| Crystal | Case | Method | Remark | Result |
|---|---|---|---|---|
| SiOCH model surface of methylated a-SiO₂ (2.8 Si-CH₃/nm², 1.4 OH/nm²) | reaction [C8H17O3P]H* + Ru(EtCp)2 → [C8H17O3P]Ru(EtCp)* + EtCpH (Ru(EtCp)2 = bis(ethylcyclopentadienyl)ruthenium) at a full inhibitor layer of octylphosphonic acid (bound by OctPO3H2 + OH* → PC8H18O3* + H2O; 0.7 per nm²), 1.45 nm² supercell | HSE06-D3(BJ)//r2SCAN+rVV10 | not checked against measurements; one patch of a glass that a learned potential made; the slab may have a lower form | reaction energy (from the separated reactants to the adsorbed products) 0.36 eV |
| Si(100)-(2×1), with one H on each dimer atom | etch step (*Ge)(*Si)(*SiH)SiH + F2(g) → (*Ge)(*SiH)SiHF + *SiF (F2 breaking the Si-Si back bond; Ge in place of one of the site's Si neighbours), 1.18 nm² cell | r2SCAN+rVV10 | not checked against measurements | reaction energy (from the separated reactants to the product) -6.97 eV |
| CHOH* dissociation to CH* + OH* on Si-terminated TiSi₂ (C54) (111) | - | optB88-vdW//rev-vdW-DF2 | not checked against measurements | reaction energy (each species adsorbed separately) -1.58 eV |
| surface reaction CH₃C(C)O* + O* ⟶ CH₂C(C)O* + OH* on the Ru(101̄5) slab | - | r2SCAN+rVV10//rev-vdW-DF2 | not checked against measurements | reaction energy (each species adsorbed separately) 0.03 eV |
| wurtzite CoO(0001) with 5.7 bridging OH per nm² (a model of cobalt's native oxide) | reaction MoO2Cl2 → MoO2Cl* + Cl*, 1.40 nm² cell | optB88-vdW//r2SCAN+rVV10 | not checked against measurements; other bonds change too; this method nearly closes the oxide's gap | reaction energy (from the separated reactants to the adsorbed products) -2.93 eV |
| non-crystalline SrTiO₃ | reaction Sr-O + H2O → Sr-OH + H-O of one molecule with one Sr-O bond, one representative site: d(Sr–O) = 2.59 Å, attacked Sr neighbors 7 O, leaving O neighbors 1 Ti + 3 Sr, ∠Sr–O–X = 89°, 97°, 110° from this bond | PBE0-D3(BJ) on r2SCAN+rVV10 geometries | the same calculation in r2SCAN+rVV10 missed its lab check on reaction energies; a learned potential made the glass; other bonds change too; the search is unsure in glasses with a metal; the attacked bond doesn't fully break | reaction energy (from the free gas and the empty glass, negative if favourable) 0.09 eV |
| clean TiN(100) surface | reaction IiPr → C9H15N2* + H* (by C-H scission, with the H going to the surface's N; IiPr = 1,3-diisopropylimidazol-2-ylidene), 1.16 nm² supercell | r2SCAN+rVV10 | not checked against measurements | reaction energy (from the separated reactants to the adsorbed products) -0.91 eV |
| the reaction SiHCl* → SiH* + Cl* on Si-terminated tetragonal MoSi2(112) | - | RPBE//rev-vdW-DF2 | not checked against measurements; the surface itself rearranges | reaction energy (each species adsorbed separately) -0.37 eV |
| reaction Co(CH3CH(CH2)NC(CH3)NCH(CH3)CH3)(iPr-amd)* → Co(iPr-amd)* + CH3CH(CH2)NC(CH3)NCH(CH3)CH3* on Co/Si-terminated CoSi(100) | iPr-amd: N,N'-diisopropylacetamidinate | optB88-vdW//rev-vdW-DF2 | this method puts whole depositions too far uphill | reaction energy (each species adsorbed separately) -0.58 eV |
| hydroxylated (001) surface of anatase TiO₂, bearing 4.7 terminal OH groups per square nanometre | reaction O-H* + SiCl4 → O-SiCl3* + HCl (first ligand exchange), 1.28 nm² surface cell | RPBE//r2SCAN+rVV10 | not checked against measurements | reaction energy (from the separated reactants to the separated products) 0.05 eV; reaction energy (from the separated reactants to the adsorbed products, before desorption) 0.01 eV; desorption energy of the gaseous product 0.04 eV |
| bare monoclinic HfO2(001) | etch step (*F)3(*O)2(*OH)HfF → the surface without it + HfF4(g) (HfF4 leaving; once the site has reacted with 4 HF), 1.06 nm² cell | rev-vdW-DF2//r2SCAN+rVV10 | not checked against measurements; the surface is metastable, as it has a lower form | reaction energy (to the separated products) 2.92 eV; desorption energy of the gaseous product 2.27 eV |
| Cu2O(100) with 5.6 bridging OH per nm² (a model of copper's native oxide) | reaction C6H11* + H2 → C6H12 + H* at a full inhibitor layer of 3-hexyne (bound by hexyne + H* → C6H11*; 2.8 per nm²), 1.43 nm² cell | optB88-vdW//r2SCAN+rVV10 | r2SCAN+rVV10 missed its lab check on layers' densities and losses; the gaseous product is hardly bound there | reaction energy (from the separated reactants to the adsorbed products) 0.97 eV |
| AlHF₂(a) → AlF₂(a) + H(a) on the Al-terminated (100) face of RuAl | - | RPBE//rev-vdW-DF2 | this method puts whole depositions too far uphill | reaction energy (each species adsorbed separately) 0.64 eV |
| the reaction Ti(N(CH3)2)2(CH3)Cl* + H* → Ti(N(CH3)2)2Cl* + CH4* on Al-terminated γ-TiAl(110) | - | RPBE//rev-vdW-DF2 | this method puts whole depositions too far uphill | reaction energy (each species adsorbed separately) -0.73 eV |
| dissociation of adsorbed Mo(PF)F into adsorbed Mo(PF) and F on Mo(110) | - | r2SCAN+rVV10//rev-vdW-DF2 | this method puts whole depositions too far uphill | reaction energy (each species adsorbed separately) 0.29 eV |
| H-covered Ge(001)-2×1 | reaction H* + H* → H2(g) (recombinative desorption) at the two atoms of one dimer (Ge-H and Ge-H), 2.56 nm² cell | rev-vdW-DF2//r2SCAN+rVV10 | not checked against measurements | reaction energy (to the separated products) 0.97 eV; reaction energy (to the adsorbed products, before desorption) 0.92 eV; desorption energy of the gaseous product 0.06 eV |
| non-crystalline InGaZnO₄ | reaction In-O + H2O → In-OH + H-O of one molecule with one In-O bond, averaged over 3 representative bonds | PBE0-D3(BJ) on r2SCAN+rVV10 geometries | the same calculation in r2SCAN+rVV10 missed its lab check on reaction energies; a learned potential made the glass; the search is unsure in glasses with a metal; at some sites the attacked bond doesn't fully break; at some sites the search may have missed a lower form | reaction energy (from the free gas and the empty glass, negative if favourable) 0.88 eV |
| the reaction Si3H8* + Cl* → SiH3SiH2SiH2* + HCl* on Si-terminated Mo3Si(110) | - | RPBE//rev-vdW-DF2 | not checked against measurements; an adsorbate has partly split | reaction energy (each species adsorbed separately) 0.67 eV |
| dissociation of adsorbed Rh(CH₂CHCH₂)₃ into adsorbed Rh(CH₂CHCH₂)₂(CH₂CHCH) and H on Rh(111) | - | rev-vdW-DF2 | this method puts whole depositions too far uphill | reaction energy (each species adsorbed separately) -2.36 eV |
| reaction Mo(N(CH3)2)3(NH2)* → Mo(HN(CH3)2)(N(CH3)2)2(NH)* on Mo/N-terminated β-Mo2N(001) | - | RPBE//rev-vdW-DF2 | this method puts whole depositions too far uphill | reaction energy (each species adsorbed separately) -0.04 eV |
| reaction Cu(Me-amd)* + H* → Cu* + HMe-amd* on Cu(111) | HMe-amd: N,N'-dimethylacetamidine, Me-amd: N,N'-dimethylacetamidinate | r2SCAN+rVV10//rev-vdW-DF2 | this method puts whole depositions too far uphill | reaction energy (each species adsorbed separately) 0.33 eV |
| CH₃NCH* → CH₃N* + CH* on Si/CoSi₂(111) (Si-terminated substrate, 13.5 added Si/nm²) | surface cell area 1.12 nm² | RPBE//rev-vdW-DF2 | not checked against measurements; the surface itself rearranges | reaction energy (each species adsorbed separately) -0.72 eV |
| reaction ScCl₃* + AlH₂* → AlH₂Cl* + ScCl₂* on the Al/Sc-terminated Al₃Sc(111) surface | - | r2SCAN+rVV10//rev-vdW-DF2 | this method puts whole depositions too far uphill | reaction energy (each species adsorbed separately) 0.95 eV |
| H/Si(111) surface, H-covered everywhere but the reaction site | reaction CH3* + H* → CH4(g) (recombinative desorption) at two neighbouring top atoms (Si-CH3 and Ge-H), 1.15 nm² surface cell | RPBE//r2SCAN+rVV10 | not checked against measurements; a state with two lone dangling bonds may have a lower, spin-polarized form | reaction energy (to the separated products) 1.39 eV; reaction energy (to the adsorbed products, before desorption) 1.44 eV; desorption energy of the gaseous product -0.05 eV |